Calculated properties

Within RPBE, an O₂Si≡Si• centre near the SiO2/Si(001) interface, model 2 (0.9 Å into the amorphous SiO2 from interface 1, total charge 0, reaction: Si-F + H2O → Si-OH + HF) (remark: one path at one site in one model; not checked against measurements) is found to have an initial-state energy relative to the isolated neutral passivated site and gas-phase H2O of 0.15 eV and a transition-state energy relative to the isolated neutral passivated site and gas-phase H2O of 1.68 eV.